r²SCAN gives Hf and Ti on each other's sites in Hf7TiO16 (P1) (charge: 0) a total energy change on exchanging the positions of two nearby atoms of -0.13 eV.

r²SCAN gives Co/V site exchange in VCoSi (Pnma) (charge: 0) a total energy change on exchanging the positions of two nearby atoms of 2.14 eV.

r²SCAN predicts that Cu/Nb site exchange in Cu3Nb2O8 (P-1) (charge: 0) has a total energy change on exchanging the positions of two nearby atoms of 2.27 eV.

r²SCAN predicts that B/Cr site exchange in tetragonal Cr2B (charge: 0) has a total energy change on exchanging the positions of two nearby atoms of 3.78 eV.

r²SCAN gives Ge and W on each other's sites in W5Ge3 (I4/mcm) (charge: 0) a total energy change on exchanging the positions of two nearby atoms of 1.18 eV.

r²SCAN predicts that B and Rh on each other's sites in YRhB4 (Pbam) (charge: 0) has a total energy change on exchanging the positions of two nearby atoms of 2.83 eV.

r²SCAN gives Ge/Mg site exchange in Mg2Ir5GeB2 (P4/mbm) (charge: 0) a total energy change on exchanging the positions of two nearby atoms of 2.05 eV.

r²SCAN predicts that Sr/Zr site exchange in Sr7Zr(BO3)6 (R-3) (charge: 0) has a total energy change on exchanging the positions of two nearby atoms of 1.10 eV.

r²SCAN gives Co and In on each other's sites in Zr2Co2In (P4/mbm) (charge: 0) a total energy change on exchanging the positions of two nearby atoms of 1.79 eV.

r²SCAN+rVV10 gives S/Se site exchange in ordered Sb2Se2.625S0.375 (P-1) (charge: 0) a total energy change on exchanging the positions of two nearby atoms of -0.02 eV.

r²SCAN predicts that Ag and Ta on each other's sites in AgTaS3 (Cmcm) (charge: 0) has a total energy change on exchanging the positions of two nearby atoms of 5.18 eV.

r²SCAN+rVV10 gives As/Te site exchange in Ca4AsNTe (Cmcm) (charge: 0) a total energy change on exchanging the positions of two nearby atoms of -0.42 eV.

r²SCAN predicts that Sc/Sn site exchange in Sc3SnB (Pm-3m) (charge: 0) has a total energy change on exchanging the positions of two nearby atoms of 5.06 eV.

r²SCAN gives Cu/Si site exchange in Cu3Si (Pm-3m) (charge: 0) a total energy change on exchanging the positions of two nearby atoms of 0.62 eV.

r²SCAN gives Si/Y site exchange in ThSi2-type YSi2 (I41/amd) (charge: 0) (remark: ends as another defect, in which an exchanged atom lies far from the site that it was given) a total energy change on exchanging the positions of two nearby atoms of 4.33 eV.

r²SCAN gives Al/Ge site exchange in YAl2Ge2 (P-3m1) (charge: 0) a total energy change on exchanging the positions of two nearby atoms of 1.49 eV.